Simulation summary

LDA run on cubic Mn2FeAs in F-43m, no. 216 finished: average volume per atom = 10.9 Å³/atom
HSEsol run on TiFe6Ge4Si2 in P6/mmm, +3% uniaxial strain along [1-100], other dimensions held finished: calculated electronic band gap = 0.00 eV